GGA-PBEsol gives HfAsP (space group #129) a computed electronic band gap of 0.00 eV. LDA gives the (010) surface of FePt3Ni4 (space group Immm) (5.6 Å film) a computed electronic band gap of 0.00 eV.